Crystal; Space group; Case; Functional; Remark; Result
P substitution for Si at the (112)[11̄0] symmetric tilt GB in C11b-type MoSi₂; -; areal solute density 1/0.82 nm⁻²; DFT (PBEsol); "not checked against measurements; the solute relaxes over 1 Å off that site"; segregation energy at the most stable site, relative to a substitutional site in bulk MoSi₂ (negative = favorable segregation) -0.72 eV
otherwise clean germanium (001)-(2×1) surface; -; "reaction PH2* → PH* + H* (decomposition of an adsorbed fragment; the group's H moves to a surface Ge atom that is three or more bonds from its site, and its P atom bonds to a surface Sn atom that is bonded to its site) at the two atoms of one dimer (Ge-PH2 and Sn-H), A = 2.56 nm² per surface cell"; r²SCAN+rVV10; -; "zero-point vibrational energy correction to the barrier height -0.12 eV; difference in zero-point energy between products and reactants (products minus reactants) -0.02 eV"
CsCl-type YAu; -; r2SCAN-optimized geometry; LAK; -; average Fermi velocity 7.66 ×10⁵ m/s
short-circuited thin-film capacitor of (001)-oriented P4mm PbTiO₃ contacted by the SrO planes of two SrMoO₃(001) electrodes; -; 17 cation planes thick, ending in TiO2, cubic perovskite SrMoO3 strained to fit the film, abrupt single-domain model, at the interface that the polarization points toward; r²SCAN+rVV10; not checked against measurements; "areal density of Ti(film)–O(electrode) contacts 6.6 per nm²; smallest interatomic separation between film-side Ti and electrode-side O 1.89 Å; average Ti(film)–O(electrode) contact distance 1.89 Å; areal density of O(film)–Sr(electrode) contacts 26.6 per nm²; smallest interatomic separation between film-side O and electrode-side Sr 2.77 Å; average O(film)–Sr(electrode) contact distance 2.77 Å"
low-density a-InGaZnO₄ model with ρ = 5.24 g·cm⁻³; -; "Ga atom (neighbours O at 1.90, 1.92, 2.04 and 2.05 Å; H at 1.55 Å; nearest metal In at 2.93 Å; 1.55 Å from the defect) at interstitial H (charge -1; as H on metal; nearest metals Ga at 1.5 Å, Zn at 2.7 Å, Ga at 2.8 Å, Ga at 3.0 Å and In at 3.0 Å)"; LAK ΔSCF on r²SCAN geometries; "not checked against measurements; a learned potential made the glass; usually not the lowest form at this charge; without the cell's charged background, about 0.2 eV higher per unit of positive charge"; Ga 2p XPS binding energy shift vs. the mean over Ga atoms in the defect-free film 0.10 eV
2H-molybdenum diselenide; No. 194; substitutional Zr impurity at the Mo site; r²SCAN+rVV10 with HSE06 band edges; less sure for a partly filled d or f shell; "transition level ε(-/2-) measured from the VBM 0.72 eV; transition level ε(-/2-) measured down from the CBM 0.68 eV"
P-doped SnO₂ (P42/mnm, 6.25% of Sn sites substituted, 1.7×10²¹ cm⁻³); -; non-SOC calculation, ordered array of neutral impurities, host at its undoped r2SCAN lattice constants; HSE06 on r²SCAN geometries; not checked against measurements; "doping-induced valence band edge shift (aligned at the host cores) 0.142 eV; remaining spectral weight at the top of the valence band 87 %; P character of the VBM 0.0 %; doping-induced conduction band edge shift (aligned at the host cores) -0.478 eV; spectral weight PKm(k) of the conduction band edge state 95 %; CBM weight on P 3.8 %"
4-atom In cluster on the bare α-Al₂O₃(0001) surface; -; prior to any reaction with the substrate; HSE06+D3(BJ)//r²SCAN+rVV10; "the same calculation in r2SCAN+rVV10 missed its lab check; the flat form isn't level"; energy of the heaped or upright form less the flat-lying form 0.55 eV
bare monoclinic-phase HfO₂ (001) substrate; -; "F atom (in F5W; bonded to W, and to 2 Hf of the surface) of reacted WF6 (split into F5OW (with O from the slab, on Hf) and F (on Hf)), adsorption density 0.95 nm⁻²"; PBEsol ΔSCF on r²SCAN+rVV10 geometries; "not checked against measurements; the surface is metastable, as it has a lower form; other products may be lower"; F 1s core-level shift with respect to W-bound F in gaseous WF₆ -0.96 eV
V + Bi system (two neutral atoms in free space); -; most stable electronic state found, E = 0 for the dissociated atoms; scalar-relativistic ωB97M-V; not checked against measurements; "energy relative to the separated atoms at R = 0.3 Å 10608.8 eV; energy relative to the separated atoms at R = 0.35 Å 7067.7 eV; energy relative to the separated atoms at R = 0.4 Å 4834.8 eV; energy relative to the separated atoms at R = 0.45 Å 3426.8 eV; energy relative to the separated atoms at R = 0.5 Å 2499.9 eV; energy relative to the separated atoms at R = 0.6 Å 1382.8 eV"
single Mo adatom on O-covered Ru(0001) (θ_O = 0.25 ML); -; -; DFT (PBEsol); "not checked against measurements; the adatom is metastable, as it's lower once it enters or rearranges the surface; it may sink or react before it hops; the added element's arrangement is assumed"; adatom migration barrier for hopping in the most favorable direction 1.150 eV
transition state of the gas-phase reaction Ru(C2H5)Cp(CO) + Si(CH3)(OSiH3)3 → Ru(Si(OSiH3)3)(C2H5)(CH3)Cp(CO); -; "singlet path; second reactant: a molecular model of a methyl; surface modeled: a low-k organosilicate"; ωB97X-D3(BJ); another of the model's groups binds in the highest saddle, which may lie too low; "distance between the Si and C atoms of the bond being broken 1.91 Å; MBO of the breaking Si–C bond 0.94; r(Ru–Si) for the bond being formed 2.69 Å; Mayer bond order of the incipient Ru···Si bond 0.35; r(Ru–C) for the bond being formed 2.38 Å; Mayer bond order of the incipient Ru···C bond 0.32"